Calculated properties

Q: What does LC-ωPBE-D3(BJ)/SMD//B3LYP-D4 give for the aqueous oxidation of the Si-Si bond of Si(GeH3)2(OH)-SiH3 (a cluster model of SiGe) by HO2⁻ (3 further explicit waters, etchant at 1 mol/L, multistep oxidation) (remark: this method missed its lab check)?
A: The Gibbs energy barrier at 25 °C (largest rise from the reactants or any minimum reached first) is 72.6 kJ/mol and the log10 of the Eyring rate per bond in s⁻¹ (25 °C, 1 mol/L of etchant) is 0.1.

Q: What does HSE06 ΔSCF on r2SCAN+rVV10 geometries give for a C atom (bonded to 3 H and N; one of 2 alike) of intact adsorbed SiH3(NMe2) on pristine surface of amorphous InGaZnO₄ (coverage 0.86 per nm²) (remark: not checked against measurements; one small patch, and a learned potential made the glass; at best metastable, as a reacted form is lower)?
A: The core-level C 1s binding-energy shift (relative to C bonded to 3 H and N in gaseous SiH3(NMe2)) is -0.33 eV.

Task: estimate the rev-vdW-DF2 result for HfCl₄ on the clean W-terminated WC(0001) surface (coverage 1.14 per nm², intact) (remark: the same calculation in r2SCAN+rVV10 missed its lab check; partly dissociated, with a bond stretched by over 18%; at best metastable, as a reacted form is lower in r2SCAN+rVV10).
Answer: adsorption energy (negative if bound) -2.44 eV

Task: estimate the PBEsol + Landauer transport result for the Σ3 (112)[1-10] symmetric tilt grain boundary in fcc Ag (remark: the same calculation in r2SCAN missed its lab check; a lower structure may exist).
Answer: specific resistance 0.102 fΩ m², mean electron reflection probability 8.11 % and Landauer conductance per area 0.7947 ×10¹⁵ S/m²

Q: What does B2GP-PLYP-D3(BJ)//ωB97X-D3(BJ) give for the gas-phase dissociative electron attachment e⁻ + Mg(EtCp) → Mg + EtCp⁻ (remark: not checked against measurements)?
A: The thermochemical threshold energy at 0 K is 0.17 eV.

Q: What does r2SCAN+rVV10 give for a parallel bilayer of H-MoTe2 midway between AbA BcB and AbA CaC stacking (at +4% biaxial strain, sites lettered from the bottom, anions in capitals) (remark: not checked against measurements)?
A: The energy relative to AbA BcB stacking is 22.85 meV per unit cell and the interlayer spacing between the facing atomic planes is 3.610 Å.

Q: What does PBEsol ΔSCF on r2SCAN+rVV10 geometries give for the clean rutile TiO₂(110) surface (remark: its calibration, in a metal, may not carry over)?
A: The core-level Ti 2p3/2 binding energy (interior line, about 4 Å deep, from the vacuum level, calibrated to one measured line) is 463.30 eV.

Q: What does B2GP-PLYP-D3(BJ)//ωB97X-D3(BJ) give for dissociative ionization of gaseous NO₂ into NO + O⁺ + 2 e⁻ by electron impact (remark: not checked against measurements)?
A: The thermochemical threshold energy at 0 K is 16.75 eV.

Q: What does rev-vdW-DF2//r2SCAN+rVV10 give for SiMe3F adsorbed on amorphous Al2O3 with 7.2 OH per nm² (coverage 0.90 per nm², intact) (remark: not checked against measurements; one small patch, and a learned potential made the glass; the surface is metastable, as it has a lower form)?
A: The adsorption energy (negative if bound) is -0.71 eV.

Q: What does r2SCAN with HSE06 band edges give for Mg on Zr's site in monoclinic ZrO2 (P21/c) (remark: a further charge may be stable)?
A: The highest stable charge is 0.00 e and the lowest stable charge is -2 e.

Task: estimate the BEEF-vdW on rev-vdW-DF2 geometries result for an ordered monolayer of the carboxylic acid C19H38O2 (R-COOH → RCOO* + ½ H2, R = octadecyl) on pristine W(110) (remark: this kind of calculation missed its lab check; at one density or more, a carboxylate has bent over, and binds through its carbon too).
Answer: packing density with the lowest energy per molecule (out of 3.54, 4.04 and 4.72) 4.72 molecules/nm²

Q: What does r2SCAN+rVV10 give for the etch step *PtF2 + *F → PtF3(g) (the Pt is an adatom, and takes F from the terrace) on Pt(111) whose terrace holds 3.7 F atoms per nm² (1.07 nm² cell) (remark: its electronic state is in doubt)?
A: The Pt-F distance at the transition state (a bond that the reaction forms) is 2.19 Å and the lower bound on the transition state's imaginary frequency is 198 cm-1.

Task: estimate the HSE06 + Boltzmann transport with a constant mean free path result for B2 RuAl (No. 221) (r2SCAN structure) (remark: the same calculation in r2SCAN missed its lab check).
Answer: ordinary weak-field Hall coefficient at 295 K (negative if electron-like) 1.58 ×10⁻¹⁰ m³/C

Task: estimate the r2SCAN meta-GGA result for an O atom (bonded to 2 In and 1 Zn; to 2 In and 2 Zn without the defect; 2.13 Å from the defect) at an O vacancy (charge +2; the missing O was bonded to 1 In and 3 Zn; nearest metals In at 1.6 Å, Zn at 2.5 Å, Zn at 2.5 Å, Zn at 2.7 Å and Ga at 3.0 Å) in amorphous In-Ga-Zn oxide (In:Ga:Zn = 1:1:4) (remark: not checked against measurements; a learned potential made the glass; without the cell's charged background, about 0.2 eV higher per unit of positive charge; with the core hole its sign may differ).
Answer: initial-state O 1s binding-energy shift (relative to its element's mean in the defect-free film) -0.06 eV and initial-state O 1s binding-energy shift (relative to the same atom without the defect) 0.15 eV

Task: estimate the r2SCAN meta-GGA result for interstitial tin in WSi₂ (No. 139) (remark: not checked against measurements; may not be converged with the cell's size; a lower, disordered structure isn't counted; it pushes an atom of Si off its site).
Answer: solution energy (against bulk Sn) 8.68 eV

Q: What does DFT-LDA give for charge-compensated Er-doped tetragonal HfO₂ (P42/nmc) with Er on 6.25% of cation sites and vacancies on 1.56% of O sites (clamped to the polar phase's (111) plane at -2% biaxial strain, in its own lowest orientation, one quasi-random Hf30Er2O63 cell) (remark: not checked against measurements; the tetragonal cell is distorted, and is tetragonal only on average)?
A: The mean optical permittivity is 5.13.

Task: estimate the r2SCAN + spin-orbit coupling result for CaPdSn₂ (No. 63) (r2SCAN structure, axes a < c < b).
Answer: mean Fermi velocity 8.10 ×10⁵ m/s

Q: What does PBE0-D3(BJ)//ωB97X-D3(BJ) give for gaseous LuBr3 (name: lutetium tribromide) (remark: not checked against measurements)?
A: The vertical ionization energy is 10.17 eV, the adiabatic ionization energy is 9.84 eV, the vertical electron affinity is 1.57 eV, the adiabatic electron affinity is 1.67 eV and the anion vertical detachment energy is 1.84 eV.

Task: estimate the r2SCAN+rVV10 result for a freestanding HfO₂ membrane with (100) faces and 2 cation layers, derived from the polar oIII polymorph (Pca2_1) (polar axis c, with 2 × (O replaced by 2 F) on each face per 25 Å² cell) (remark: not checked against measurements).
Answer: change from the bulk in the spacing between cation layers 1 and 2 (counted from the surface, mean of both faces) 1.7 %

Q: What does rev-vdW-DF2 give for Ni₂Si(001) surface (No. 62) (outer planes as cut: Ni/Ni/Si/Ni at depths of 0.0/0.7/1.3/1.7 Å, axes: 5.0 × 3.7 × 7.0 Å) (remark: not checked against measurements)?
A: The surface energy (at mid-range chemical potentials) is 2.54 J/m2, the surface energy (Si-poor limit) is 2.36 J/m2 and the surface energy (Si-rich limit) is 2.73 J/m2.

Q: What does RPBE give for SiC (No. 216) (in shear on (111) along [11-2], other stresses relaxed) (remark: not checked against measurements; another distortion may set in much earlier)?
A: The engineering shear strain at the peak stress is 45.5 %.

Q: What does r2SCAN+rVV10 give for the reaction Si-C + H2 → Si-H + H-C of one molecule with one Si-C bond in hydrogenated amorphous silicon carbonitride (a-SiCN:H, 39 at.% H, Si₃₆N₂₂C₂₈H₅₄ cell) (at one 1.92 Å bond picked for a low transition state, with the attacked Si bonded to 2 N and 2 C, and the leaving C to 1 H and 3 Si at angles of 93°, 102° and 146° to the bond, in the product) (remark: the glass is a bond-switching model)?
A: The Bader charge of the attacked Si is 2.87 e, the Bader charge of the leaving C is -1.47 e, the Bader charge of the molecule's attacking H is -0.66 e and the Bader charge of the transferred H is 0.03 e.

Task: estimate the HSE06 hybrid DFT result for interstitial boron in quartz (SiO₂) (No. 154) (in its lowest form at each charge) (remark: not checked against measurements).
Answer: change in formation energy at a hydrostatic volume change of -1.5% (charge -1, Fermi level at the valence band top) 88 meV, change in formation energy at a hydrostatic volume change of +1.5% (charge -1, Fermi level at the valence band top) -82 meV, change in formation energy at -2% biaxial strain in the (001) plane (charge -1, Fermi level at the valence band top) 274 meV, change in formation energy at +2% biaxial strain in the (001) plane (charge -1, Fermi level at the valence band top) -237 meV, change in formation energy at -1% strain under uniaxial stress along [100] in the most favourable orientation (charge -1, Fermi level at the valence band top) 40 meV and change in formation energy at +1% strain under uniaxial stress along [100] in the most favourable orientation (charge -1, Fermi level at the valence band top) -102 meV

Task: estimate the r2SCAN meta-GGA result for ZrO₂ in the polar orthorhombic (Pca2₁) phase with anion-site N (3.12%) and compensating vacancies on 1.56% of the O sites ((001) film at +2% biaxial strain, Zr32O61N2 cell) (remark: not checked against measurements).
Answer: mean static permittivity (at fixed strain) 28.3, static permittivity normal to the film (at fixed strain) 30.1, mean optical permittivity 5.10, static permittivity along the long axis a (at fixed strain) 23.1, static permittivity along b (at fixed strain) 31.6 and static permittivity along the polar axis c (at fixed strain) 30.1

Task: estimate the LAK on r2SCAN geometries result for an O atom (bonded to 3 In; to 4 In without the defect; 3.74 Å from the defect) at interstitial H (charge -1; as a hydroxyl; nearest metals In at 2.6 Å, In at 2.7 Å, In at 2.8 Å, In at 2.9 Å and In at 2.9 Å) in amorphous In2O3 (remark: such values missed their lab check; a learned potential made the glass; it may ionize in a larger cell; metals trap two of the electrons, and in HSE06 such forms are almost never as stable as charge +1; includes a lasting rearrangement of the glass).
Answer: quadrupole coupling C_Q of ¹⁷O 2.40 MHz

Task: estimate the r2SCAN ΔSCF result for an O atom (neighbours Ga at 1.89 Å (which has 4 O), Ga at 1.98 Å (4 O), Ga at 1.98 Å (4 O), In at 2.57 Å (5 O); 2.51 Å from the defect) at an O vacancy (charge +2; the missing O was bonded to 2 In and 1 Ga; nearest metals Ga at 2.2 Å, In at 2.5 Å, In at 2.6 Å, Ga at 3.1 Å and In at 3.4 Å) in In-Ga-Zn oxide (amorphous, 1:4:1 metal atomic ratio) (remark: not checked against measurements; a learned potential made the glass; without the cell's charged background, about 0.2 eV higher per unit of positive charge).
Answer: core-level O 1s binding-energy shift (relative to its element's mean in the defect-free film) 1.24 eV

Task: estimate the r2SCAN + defect scattering theory result for Ru on Al's site in CuAl2 (I4/mcm) (remark: not checked against measurements).
Answer: residual resistivity in the dilute limit (averaged over directions) 17.3 μΩ cm per at.%, residual resistivity in the dilute limit (along a) 18.5 μΩ cm per at.% and residual resistivity in the dilute limit (along c) 15.0 μΩ cm per at.%

Task: estimate the r2SCAN+rVV10 result for the band of the in-plane vibration of H bonded to three Mo (mixed with the up-and-down vibration of H bonded to three Mo; 2 modes per cell) at the reacting site after the step EtSH → SEt* + H* (EtSH dissociates at a bond to H) on bare Mo(110) surface (1.1 nm² cell) (remark: not checked against measurements; the product may have lower forms).
Answer: infrared intensity (per cell, field normal to the surface) 0.2 km/mol

Task: estimate the RPBE//rev-vdW-DF2 result for the dissociation step *Al(CH₂CHCH₂)Cl → *AlCl + *CH₂CHCH₂ on the (110) facet of NiAl terminated by both Al and Ni (remark: this method puts whole depositions too far uphill).
Answer: reaction energy (each species adsorbed separately) 0.31 eV

Task: estimate the B3LYP-D4/C-PCM result for the intermediate in the aqueous cleavage of the Si-Cl bond of SiCl3-Cl by HF2⁻ (3 further explicit waters, etchant at 1 mol/L, associative path; at this point: adduct).
Answer: Si-Cl distance (bond to the leaving group) 2.114 Å, Si-F distance (new bond) 1.697 Å and angle between the new bond and the bond to the leaving group 89 degrees

Q: What does r2SCAN+rVV10 give for the etch step (*N)3SiF + HF(g) → (*N)2SiF2 + *NH (HF breaking the Si-N back bond) on non-crystalline Si₃N₄ with surface concentrations [NH₂] = 4.3 nm⁻² and [NH] = 4.3 nm⁻² (at the Si that starts bonded to F at 1.60, N at 1.73, N at 1.76 and N at 1.78 Å, whose 1.78 Å bond breaks, 1.16 nm² cell) (remark: one patch of a glass that a learned potential made; one site of one small amorphous model; the surface is metastable, as it has a lower form)?
A: The Si-F distance at the transition state (a bond that the reaction forms) is 2.23 Å, the N-H distance at the transition state (a bond that the reaction forms) is 1.23 Å, the F-H distance at the transition state (a bond that the reaction breaks) is 1.19 Å, the Si-N distance at the transition state (a bond that the reaction breaks) is 1.92 Å and the lower bound on the transition state's imaginary frequency is 498 cm-1.

Q: What does r2SCAN+rVV10//rev-vdW-DF2 give for the H-transfer step from adsorbed SiH₂ to the Co(0001) surface, SiH₂* → SiH* + H* (remark: the same calculation in rev-vdW-DF2 missed its lab check; no saddle was found on the path)?
A: The energy of the proposed path's top above the adsorbed reactant is 0.41 eV.